Calculated properties

At the DFT-r2SCAN level, Ta₂MoRh (Fm3̄m, No. 225) shows a phonon energy below which half of the resistivity at 77 K lies of 13 meV.
At the HSE06 + spin-orbit coupling level, free holes in SrSnSe₂ (Cm, No. 8) shows a highest power factor over relaxation time (300 K) of 9.9 ×10¹⁰ W/(m K² s), a highest power factor over relaxation time (600 K) of 30 ×10¹⁰ W/(m K² s) and a highest power factor over relaxation time (900 K) of 52 ×10¹⁰ W/(m K² s).